Calculations on BAs:C (F-43m, [C] = 2.3×10²¹ cm⁻³, 6.25% of the B sublattice) (non-SOC calculation, ordered array of neutral impurities, host at its undoped r2SCAN lattice constants) with TASK on r2SCAN geometries (remark: not checked against measurements; the band is ill-defined at some k-points; the mass is rough, as the band is strongly mixed) yield a Fermi-surface band velocity as a fraction of the undoped band's, corrected for folding by the dopant superlattice of 0.89.

Calculations on migration of the iodine interstitial in Al$_2$Pt (space group Fm$\bar{3}$m, cubic) (lowest-energy state has I occupying a Pt site with that Pt displaced, I2 partial pressure 1 bar, assuming dilute solution and no compound) with r2SCAN+rVV10 + harmonic transition-state theory on rescaled r2SCAN geometries and vibrations (remark: not checked against measurements; the lowest interstitial has a host atom off its site, which may take a high barrier to reach; in the undisturbed crystal it would dissolve less, bind to vacancies much more strongly and perhaps move faster) yield a base-10 logarithm of the permeability in atoms per meter per second at 100 °C of -44.6, a base-10 logarithm of the permeability in atoms per meter per second at 400 °C of -16.5 and a base-10 logarithm of the permeability in atoms per meter per second at 800 °C of -3.5.